{"compound": "monoclinic Ir-Pd-Au compound IrPd2Au3", "space_group": "C2/m", "system": "under biaxial strain of -2.4% in the (100) plane, other dimensions fixed", "method": "BLYP", "electronic density of states near the Fermi level (within about 0.2 eV) [states/eV per atom]": 0.921, "energy relative to the unstrained structure [meV/atom]": 19.72, "mean in-plane stress σ∥ (positive = tensile) [GPa]": -8.207}
{"compound": "trigonal ZrV2SSe5", "space_group": "P3m1", "method": "HSEsol", "magnetization M [Bohr magnetons per atom]": 0.23}